DFT results

compound  system  theory  result
gaseous MgPh2⁻  doublet, anion of: diphenylmagnesium  ωB97X-D3(BJ)  centre-to-ligand Mg–C distance 2.164 angstrom; angle C-Mg-C 114 deg
transition state of the gas-phase protolysis MgCp2 + HI → MgCpI + CpH  via the spin-singlet route  ωB97X-D3(BJ)  r_Mg–C (breaking bond) 2.32 angstrom; Mg–C Mayer BO (bond being broken) 1.07; r_H–I (breaking bond) 1.70 angstrom; H–I Mayer BO (bond being broken) 0.74; forming Mg–I bond length 3.06 angstrom; Mayer's bond order for the nascent magnesium-iodine bond 0.27